Within PBEsol, trigonal CdZnSe₂ (#156) is found to have a direction-averaged hole mass mh (harmonic mean) of 0.198 mₑ.